Q: What does r²SCAN give for Si at the Σ11 (113)[1-10] symmetric tilt grain boundary in fcc Al (most stable interstitial site, one solute atom per 0.93 nm²) (remark: this method missed its lab check)?
A: The segregation energy from a substitutional site in bulk Al (negative if bound) is 0.99 eV.